{"compound": "amorphous-phase In2O3", "system": "O atom (neighbours In at 2.09 Å (which has 6 O), In at 2.12 Å (6 O), In at 2.19 Å (5 O); 3.82 Å from the defect) at interstitial H (charge -1; as H on metal; nearest metals In at 1.9 Å, In at 2.1 Å, In at 2.9 Å, In at 3.3 Å and In at 3.4 Å)", "method": "LAK on r²SCAN geometries", "remark": "such values missed their lab check; a learned potential made the glass; usually not the lowest form at this charge", "oxygen-17 quadrupolar coupling C_Q [MHz]": 3.53, "asymmetry ηQ of the quadrupole coupling tensor": 0.59}